First-principles data

Crystal & Symmetry & Case & Functional & Lattice constant a$_{avg}$ expressed for the parent unit cell [Å] \\
\hline
wolfram & Im-3m & ordered alloy with P substituting for 1 of 16 W atoms, neutral W15P cell of symmetry Pm-3m & r²SCAN & 3.149 \\